First-principles data

We ran r²SCAN on CeCu4EuSi4 (P4/mmm) and found that its magnetization M is 0.6 μB/atom.
We ran r²SCAN on Pd3Pt4V (C2/m) and found that its magnetization M is 0.0 μB/atom.
When Bi2LaLi4 (P42/mnm) is calculated with r²SCAN, the magnetization M is 0.1 μB/atom.
When GaNi2Sc6 (Immm) is calculated with r²SCAN, the magnetization M is 0.0 μB/atom.
When La2I5 (P21/m) is calculated with r2SCAN+rVV10, the magnetization M is 0.0 μB/atom.
We ran r2SCAN+U on NaCaMoF6 (P-31c) and found that its magnetization M is 0.0 μB/atom.
When CoCuLa4 (P21/m) is calculated with r²SCAN, the magnetization M is 0.0 μB/atom.
When CaFePoO6 (P-31c) is calculated with r2SCAN+U, the magnetization M is 0.4 μB/atom.